Within r2SCAN meta-GGA, CaGd3Y4N8 [I4/mmm] is found to have a net magnetic moment of 1.25 μB/atom. Zn4CrON4 [I-4] was studied in r²SCAN+rVV10, where its formation energy equals -0.58 eV/atom.